Simulation summary

At the rev-vdW-DF2//r2SCAN+rVV10 level, (1-ethyl-1,4-cyclohexadiene)(ethylbenzene)ruthenium adsorbed on a full inhibitor layer of butanal (bound by butanal → C4H8O*; 0.9 per nm²) on amorphous Si3N4 film surface with NH2 and NH site densities of 4.3 and 4.3 nm⁻², respectively (slab cell with a surface area of 1.16 nm²) (remark: not checked against measurements; one patch of a glass that a learned potential made; the slab has a lower form) shows a molecular ΔE_ads (negative for binding) of -0.94 eV. According to rev-vdW-DF2//r2SCAN+rVV10, PH3 adsorbed on Si0.5Ge0.5(100)-(2×1), with one H on each dimer atom (1.22 nm² cell) (remark: not checked against measurements; one random arrangement of the alloy) has a molecular ΔE_ads (negative for binding) of -0.22 eV.